Calculated properties

Within GGA-PBEsol, Hg2Li2SrP2 in R-3m is found to have a calculated VBM–CBM gap of 0.00 eV.
CrIn in Fd-3m, #227 was studied in r²SCAN, where its calculated VBM–CBM gap equals 0.00 eV.
In3GaSe4 in R3m (+2% biaxial strain in the (0001) plane, other dimensions held) was studied in r2SCAN+D3(BJ), where its calculated VBM–CBM gap equals 0.48 eV.
Within LAK, NiRu3 in Pmm2, #25 ((001)-plane biaxial strain: +1.5%) is found to have a calculated VBM–CBM gap of 0.00 eV.
Ag2AuNi3Pd3Sn6 in R3, #146 ((10-10)-plane biaxial strain: +2%) was studied in HSE, where its calculated VBM–CBM gap equals 0.00 eV.
orthorhombic SiS2 in Ibam (-1% uniaxial strain along [001]) was studied in HSE06+D3, where its calculated VBM–CBM gap equals 4.03 eV.
Within HSE, BaFGaSi in P4/nmm, #129 is found to have a calculated VBM–CBM gap of 0.00 eV.
Within PBE0, AlBaO4Sc in Imma, #74 is found to have a calculated VBM–CBM gap of 4.70 eV.
Pt3Se10SnZr in P3m1, #156 ((0001)-plane biaxial strain: +0.8%) was studied in vdW-DF-C09, where its calculated VBM–CBM gap equals 0.00 eV.
Within r²SCAN, CoCuPdPt in P4mm, #99 (magnetic ordering: UUD) is found to have a calculated VBM–CBM gap of 0.00 eV.
Within HISS, Ba2CoNPt in P4/mmm, #123 (under 6 GPa pressure) is found to have a calculated VBM–CBM gap of 0.00 eV.
Within WC, LiCd2GaSe4 in I-42m is found to have a calculated VBM–CBM gap of 1.24 eV.
Within r²SCAN, KNaPRb in P63mc, #186 is found to have a calculated VBM–CBM gap of 0.71 eV.
Within HSE12s, V8Re in I4/mmm is found to have a calculated VBM–CBM gap of 0.00 eV.
Hg3Te7Zn4 in R3m, #160 ((0001)-plane biaxial strain: -3%) was studied in r²SCAN, where its calculated VBM–CBM gap equals 0.22 eV.
Within rev-vdW-DF2, Hf2Se10Sn3 in P-3m1, #164 (constrained to the Hf2Sn3S10 lattice) is found to have a calculated VBM–CBM gap of 0.00 eV.